{"formula": "non-crystalline InGaZnO₄", "case": "O atom (bonded to 2 In and 1 Ga; 3.28 Å from the defect) at interstitial H (charge -1; as a hydroxyl; nearest metals Zn at 2.3 Å, Ga at 2.3 Å, In at 2.6 Å, Ga at 2.7 Å and Ga at 3.2 Å)", "xc": "HSE06 on r2SCAN geometries", "remark": "such values missed their lab check; a learned potential made the glass; it may ionize in a larger cell; metals trap two of the electrons, and in HSE06 such forms are almost never as stable as charge +1; includes a lasting rearrangement of the glass", "¹⁷O quadrupole coupling constant (C_Q) [MHz]": 6.33}